Calculated properties

OFR2 run on trigonal Hg2B in P-3m1, no. 164 finished: cell volume per atom = 19 Å3/atom
PET-OMat-S (machine-learned potential) run on rhombohedral AlB4P5 in R3m, no. 160 finished: cell volume per atom = 13 Å3/atom
SevenNet-l3i5 (machine-learned potential) run on tetragonal SnCdSeTe in P4mm, no. 99 finished: cell volume per atom = 29 Å3/atom
HSE run on SiSSe in I212121 finished: cell volume per atom = 25 Å3/atom